Computed values

* Sc$_8$C$_2$O(110) surface in C2/m, no. 12, 5.6 Å thick layer: DFT (LDA) near-Fermi-level density of states (DOS, window half-width ≈ 0.2 eV) 1.345 states/eV per atom
* Zn2SiO4 in R-3: r²SCAN+D3(BJ) electron effective mass m* 0.39 m₀
* Ge6SnSe8 in R-3: DFT (LDA) (remark: doubtful: it includes the strain energy of another functional's geometry) formation energy -0.2 eV per atom
* K4RbF5 in C2/m: HISS computed energy gap 9.1 eV
* SnGe$_8$C in Cm, no. 8: mBEEF (remark: doubtful: it includes the strain energy of another functional's geometry) formation energy 0.3 eV per atom
* Y$_3$Cu$_4$Zn$_2$(010) surface in C2/m, no. 12, 4.3 Å thick layer: DFT (r2SCAN) surface energy σ 1.3 J/m^2
* Cs$_2$HgClBr$_3$(100) surface in Immm, no. 71, 8.2 Å thick layer: DFT-PBEsol ionisation energy 5.2 eV
* CdBe$_2$HgTe$_4$ in I-4, no. 82: hybrid DFT (HSE06) computed energy gap 2.0 eV
* TiCu$_2$ in Cmcm, no. 63: DFT (r2SCAN) formation energy -0.1 eV per atom
* Sc3VRu4 in R-3m, Ti substituting for V, 1 in 4: hybrid DFT (HSE06) substitution energy -0.7 eV
* Cu$_2$SnCl$_6$ in R3, no. 146, atomically thin sheet, 4 layers thick: HSE06+D3 computed smallest direct gap 2.232 eV
* Zr$_5$Se$_4$ in I4/m, no. 87: HISS near-Fermi-level density of states (DOS, window half-width ≈ 0.2 eV) 0.518 states/eV per atom
* Fe5Al8 in I-43m, Hf substituting for Al (12-fold site), 1 in 16: DFT (r2SCAN) near-Fermi-level density of states (DOS, window half-width ≈ 0.4 eV) 0.469 states/eV per atom, spin polarisation near the Fermi level -32.98 %, net spin magnetisation per cell 17.22 μ_B, maximum local spin moment 2.218 μ_B
* Ti$_2$RuRh(110) surface in Fm-3m, no. 225, 10.8 Å thick layer: DFT (r2SCAN) near-Fermi-level density of states (DOS, window half-width ≈ 0.2 eV) 0.608 states/eV per atom
* Sc$_{10}$Ga$_3$As$_3$ in P-62m, no. 189, substitutional Ti impurity at the Sc site (next to 3 As, 3 Ga and 2 Sc), Ti doping level: 5%: r²SCAN-L (remark: doubtful: the average over energy may be far from the value at the Fermi level itself, and can even change the other way) near-Fermi-level density of states (DOS, window half-width ≈ 0.4 eV) 0.736 states/eV per atom
* WCoGe in P31m: DFT-PBEsol near-Fermi-level density of states (DOS, window half-width ≈ 0.4 eV) 1.029 states/eV per atom, spin polarisation near the Fermi level -10.28 %, maximum local spin moment 0.552 μ_B
* W$_2$Mo$_2$S$_5$Te$_3$ in P3m1, no. 156, neutral Te vacancy (site 1 of 3), 48-site supercell: hybrid DFT (HSE06) (remark: doubtful: the k-mesh, or the interpolation on it, may be too coarse) net spin magnetisation per cell 0.000 μ_B, maximum local spin moment 0.000 μ_B
* CoAu$_5$, (101)-oriented slab, t$_{film}$ ≈ 11 Å, surface ∥ parent {331}_cubic, outermost Au → Ni: DFT-PBEsol near-Fermi-level density of states (DOS, window half-width ≈ 0.2 eV) 1.050 states/eV per atom, spin polarisation near the Fermi level -57.87 %, maximum local spin moment 1.916 μ_B
* YScAgIn in F-43m, neutral Ag vacancy, 32-atom cell, from the pure elements: hybrid DFT (HSE06) (remark: doubtful: it includes the strain energy of another functional's geometry) formation enthalpy 1.2 eV
* Zn$_7$S$_6$Te in R3m, no. 160, neutral Te antisite on the Zn site (site 7 of 7), relative to the pure elements, supercell of 42 atoms: BEEF-vdW (remark: doubtful: it includes the strain energy of another functional's geometry) formation enthalpy 3.2 eV
* TaMoNiAl in F-43m, no. 216: EAM (force field) volume per atom 16 Å³ per atom
* Mg3SSe2 in Cc: TASK (remark: doubtful) directional harmonic mean hole mass ⟨1/m$_h$*⟩⁻¹ 0.934 m₀
* RbNbI$_6$ in R-3, no. 148: PET-OMAD-S (machine-learned potential) G$_H$ 3.55 GPa, modulus of elasticity (Hill average) 9.54 GPa, C$_{11}$ 13.32 GPa, C$_{12}$ 6.40 GPa, C$_{13}$ 8.54 GPa, C$_{33}$ 22.72 GPa
* HoFe2B2 in #139: hybrid DFT (HSE06) magnetic moment per atom 1.3 μB per atom
* LiH2N, Ni substituting for Li in a sheet, 12.5% Ni: hybrid DFT (HSE06) (remark: doubtful: the cells may differ in a second way, such as a distortion that only some of them made, so their differences needn't come from the stated change) mean distance between the dopant and its 10 nearest neighbours 2.340 Å
* InSnO$_3$ in P-31m, no. 162: DD-r²SCANH median energy of optical excitations 8.811 eV
* W$_2$Mo$_3$Se$_{10}$ in Cm, no. 8, atomically thin sheet, 1 ML: HSE06+D3(BJ) (remark: doubtful: it includes the strain energy of another functional's geometry) formation energy -0.5 eV per atom
* Pt$_2$Au$_2$Cu$_3$(100) surface in P-1, no. 2, 8.1 Å thick layer: DFT-PBEsol surface energy σ 1.8 J/m^2
* Heusler ZrAu2In in Fm-3m, neutral H interstitial, 32-atom cell: N12 near-Fermi-level density of states (DOS, window half-width ≈ 0.4 eV) 0.407 states/eV per atom
* Ti$_3$N(10-10) surface in R-3c, no. 167, 7.3 Å thick layer: hybrid DFT (HSE06) vacuum work function 3.2 eV
* stannite Cu$_2$HgSiTe$_4$ in I-42m, no. 121, substitutional Bi impurity at the Hg site, 1 in every 5 substituted: mBEEF (remark: doubtful: it includes the strain energy of another functional's geometry) substitution energy 1.4 eV
* Ra$_2$TeF$_2$(100) surface in I4/mmm, no. 139, 8.9 Å thick layer: DFT-PBEsol surface energy σ 0.7 J/m^2